Computed values

Within r2SCAN meta-GGA, La8MgCu2 (space group C2/m) is found to have a plasma frequency of 2.72 eV, a rms Fermi velocity of 3.03 ×10⁵ m/s, a resistivity times mean free path of 21.2 ×10⁻¹⁶ Ω m², a lowest plasma frequency of 2.40 eV, a highest plasma frequency of 2.98 eV and a resistivity times mean free path along best axis of 17.2 ×10⁻¹⁶ Ω m².